DFT results

DFT-r2SCAN run on Au3CaPt (space group Cmcm) finished: absorption of a small sphere in water (400 to 700 nm) = 19 μm²/μm³, absorption of a small sphere in water (700 to 1350 nm) = 6.1 μm²/μm³
DFT-r2SCAN run on PdRh2Zn3 (space group Cmmm) finished: absorption of a small sphere in water (400 to 700 nm) = 19 μm²/μm³, absorption of a small sphere in water (700 to 1350 nm) = 7.0 μm²/μm³
DFT-r2SCAN run on Al2Ti3 (space group R-3m) finished: absorption of a small sphere in water (400 to 700 nm) = 13 μm²/μm³, absorption of a small sphere in water (700 to 1350 nm) = 4.5 μm²/μm³
DFT-r2SCAN run on ThSi2-type Si2Yb finished: absorption of a small sphere in water (400 to 700 nm) = 18 μm²/μm³, absorption of a small sphere in water (700 to 1350 nm) = 4.4 μm²/μm³
DFT-r2SCAN run on MoRuRhIr (space group Pmmm) finished: absorption of a small sphere in water (400 to 700 nm) = 6.3 μm²/μm³, absorption of a small sphere in water (700 to 1350 nm) = 2.1 μm²/μm³
DFT-r2SCAN run on CoP2Sc6 (space group P-62m) finished: absorption of a small sphere in water (400 to 700 nm) = 18 μm²/μm³, absorption of a small sphere in water (700 to 1350 nm) = 5.7 μm²/μm³
r²SCAN+rVV10 run on GaGeKTe3 (space group Cmcm) finished: absorption of a small sphere in water (400 to 700 nm) = 6.3 μm²/μm³, absorption of a small sphere in water (700 to 1350 nm) = 1.4 μm²/μm³
DFT-r2SCAN run on B10Ca2Ir (space group Pbam) finished: absorption of a small sphere in water (400 to 700 nm) = 13 μm²/μm³, absorption of a small sphere in water (700 to 1350 nm) = 9.8 μm²/μm³
DFT-r2SCAN run on Chevrel phase CdMo6S8 finished: absorption of a small sphere in water (400 to 700 nm) = 9.6 μm²/μm³, absorption of a small sphere in water (700 to 1350 nm) = 2.5 μm²/μm³
r²SCAN+rVV10 run on BiSe2Sn4Te (space group P2/m) finished: absorption of a small sphere in water (400 to 700 nm) = 8.6 μm²/μm³, absorption of a small sphere in water (700 to 1350 nm) = 1.9 μm²/μm³
DFT-r2SCAN run on Mg2Pt3Al (space group P-3m1) finished: absorption of a small sphere in water (400 to 700 nm) = 24 μm²/μm³, absorption of a small sphere in water (700 to 1350 nm) = 3.8 μm²/μm³
DFT-r2SCAN run on Se3SiY4 (space group Pm-3m) finished: absorption of a small sphere in water (400 to 700 nm) = 21 μm²/μm³, absorption of a small sphere in water (700 to 1350 nm) = 17 μm²/μm³
DFT-r2SCAN run on La2P4Pd3 (space group P-4m2) finished: absorption of a small sphere in water (400 to 700 nm) = 12 μm²/μm³, absorption of a small sphere in water (700 to 1350 nm) = 9.4 μm²/μm³
DFT-r2SCAN run on AlFeGa4 (space group I4/mcm) finished: absorption of a small sphere in water (400 to 700 nm) = 8.6 μm²/μm³, absorption of a small sphere in water (700 to 1350 nm) = 3.2 μm²/μm³
DFT-r2SCAN run on As3InLa2Ni4 (space group P-4m2) finished: absorption of a small sphere in water (400 to 700 nm) = 17 μm²/μm³, absorption of a small sphere in water (700 to 1350 nm) = 8.4 μm²/μm³
DFT-r2SCAN run on Pt2CoAl (space group I4/mmm) finished: absorption of a small sphere in water (400 to 700 nm) = 13 μm²/μm³, absorption of a small sphere in water (700 to 1350 nm) = 4.9 μm²/μm³
DFT-r2SCAN run on AlAu2Ca2 (space group C2/m) finished: absorption of a small sphere in water (400 to 700 nm) = 30 μm²/μm³, absorption of a small sphere in water (700 to 1350 nm) = 5.0 μm²/μm³
DFT-r2SCAN run on V3CrMn2 (space group P4/mmm) finished: absorption of a small sphere in water (400 to 700 nm) = 8.2 μm²/μm³, absorption of a small sphere in water (700 to 1350 nm) = 5.6 μm²/μm³
DFT-r2SCAN run on Ga5La2Zn3 (space group P-4m2) finished: absorption of a small sphere in water (400 to 700 nm) = 12 μm²/μm³, absorption of a small sphere in water (700 to 1350 nm) = 4.0 μm²/μm³
DFT-r2SCAN run on MoAlSb (space group I4mm) finished: absorption of a small sphere in water (400 to 700 nm) = 5.0 μm²/μm³, absorption of a small sphere in water (700 to 1350 nm) = 1.1 μm²/μm³
DFT-r2SCAN run on CuRuY3 (space group Pmmn) finished: absorption of a small sphere in water (400 to 700 nm) = 16 μm²/μm³, absorption of a small sphere in water (700 to 1350 nm) = 5.6 μm²/μm³
DFT-r2SCAN run on Mo2Rh (space group I4/mmm) finished: absorption of a small sphere in water (400 to 700 nm) = 7.4 μm²/μm³, absorption of a small sphere in water (700 to 1350 nm) = 2.6 μm²/μm³
DFT-r2SCAN run on La2Pd2Sc (space group P4/mbm) finished: absorption of a small sphere in water (400 to 700 nm) = 19 μm²/μm³, absorption of a small sphere in water (700 to 1350 nm) = 5.5 μm²/μm³
r²SCAN+rVV10 run on BiGa2Sr (space group P2_1/m) finished: absorption of a small sphere in water (400 to 700 nm) = 15 μm²/μm³, absorption of a small sphere in water (700 to 1350 nm) = 6.5 μm²/μm³